orthorhombic YCrO3, -0.8% strain applied along the [100] axis; HSE06 (remark: not the ground state); computed Eg 4.08 eV
Ag2CdGeS4 in Pmn21; HSE06; threshold energy for strong absorption (10 per micrometer) 3.284 eV; reflectivity at 589 nm 20.68 %; real part of the complex refractive index at 589 nm 2.665; Im(ñ) at 589 nm 0.076; real part of the complex refractive index at 193 nm 2.350; Im(ñ) at 193 nm 1.374
Ti4NbN4 in I4/m; HSE06; minimum optical phonon frequency ω_min at the Γ point (imaginary modes negative) 206.5 cm-1
La2TiScSe6 in Fm-3m, at 1 GPa; GGA-PBEsol; a-axis lattice constant 9.880 Å; theoretical density 5.816 g/cm³; mean nearest-neighbor separation 2.652 Å; average Ti-site bond length (6 nearest neighbors) 2.432 Å
1T-PdS2; GGA-PBEsol; DOS near EF (about ±0.2 eV) 0.328 states/eV per atom; ⟨vF⟩ 4.050 10⁵ m/s
Fe2Pt3Pd7 in C2/m; PBEsol+DMFT; largest lasting magnetic moment of any d shell in the paramagnetic regime 2.978 μ_B; instantaneous d-shell moment (maximum over sites) 3.099 μ_B
Mn3FeAl4 in P4/mmm, -4.5% strain applied along the [001] axis; MGGAC; magnetic moment 1.40 Bohr magnetons per atom
VNi3Se4 in P-43m; HSE06; DOS near EF (about ±0.4 eV) 0.728 states/eV per atom
CdSb2S4 in R-3m; HSE06+D3; electron effective mass m* 0.25 m_0
MgTaRu2 in Fm-3m; MACE-MPA-0 (machine-learned potential); mean atomic volume 15.5 Å³ per atom
NbWMoSe6 in Cm; rVV10; mean atomic volume 21.7 Å³ per atom
SrAu5Zn in I-4m2, at 10 GPa; TM; computed Eg 0.00 eV